DFT (PBEsol) gives Ca2Pt2Ga in Immm a D(E) averaged from about 0.2 eV below to about 0.2 eV above EF of 0.424 states/eV per atom, a Hill shear modulus of 38.80 GPa, a Hill Young's modulus EH of 101.7 GPa, a direction-averaged Drude plasma frequency of 4.471 eV, a direction-averaged resistivity scaling figure of merit (ρ0λ) of 15.98 10⁻¹⁶ Ω m² and a Poisson's ratio (Voigt–Reuss–Hill average) of 0.310.
r2SCAN+D3(BJ) gives ordered Mg0.5Cd0.25Zn0.25Se in R3m a CBM effective mass of 0.24 mₑ.
PET-OMAD-S (machine-learned potential) gives LaAuGa2 in R-3m an elastic modulus C44 of 39.47 GPa, a Poisson's ratio (Voigt–Reuss–Hill average) of 0.337, a polycrystalline longitudinal sound velocity of 3.510 km/s, a transverse elastic wave velocity in the polycrystal of 1.740 km/s and a Debye temperature derived from elastic moduli of 209.8 K.
DFT (r2SCAN) predicts that SnGaCu in P4/nmm has a formation energy from the elements of 0.0 eV atom⁻¹.
GFN1-xTB (tight binding) predicts that Si2CGe in P-4m2 (-1.5% uniaxial strain along [100], other dimensions held) has a minimum optical phonon frequency ω_min at the Γ point (imaginary modes negative) of 81.53 cm⁻¹.
optB88-vdW gives PdNi2Nb3Ti6 in Cmmm (remark: doubtful: it includes the strain energy of another functional's geometry) an enthalpy of mixing ΔH_mix from the P4/mmm end members Ti2NbPd and Ti2NbNi of 6.319 meV atom⁻¹.
DFT (PBEsol) predicts that Al3Mo4 in P6/mmm has a mean atomic volume of 15 Å³/atom.
MACE-MPA-0 (machine-learned potential) predicts that ordered W0.5Mo0.5 in C2/m has a formation energy from the elements of 0.0 eV atom⁻¹.